Within SevenNet-0 (machine-learned potential), AlZn3 [R-3m, rhombohedral] is found to have a formation energy from the elements of 0.0 eV per atom.